DFT results

According to rev-vdW-DF2, HCOOH on CO-precovered Rh(111) (6.0 CO/nm²) (cell cross-section 1.01 nm^2) has a shortest O–Rh bond length between adsorbate and surface of 2.14 Å, a longest O-C bond length in the adsorbate of 1.31 Å, a r(C–H) within the adsorbate of 1.10 Å and a r(O–H) within the adsorbate of 0.99 Å.